Task: estimate the HSE06 hybrid DFT result for F-decorated O vacancy near the interface of amorphous HfO2 on amorphous SiO2 (5.5 Å into the amorphous HfO2 from interface 1) (remark: one site in one model; a lower structure may be missing; not checked against measurements).
Answer: binding energy (positive if bound) relative to interstitial F 4.7 Å into the amorphous HfO2 (Fermi level at the VBM of amorphous HfO2) 2.22 eV and binding energy (positive if bound) relative to interstitial F 4.7 Å into the amorphous HfO2 (Fermi level at mid-gap of amorphous HfO2) 2.22 eV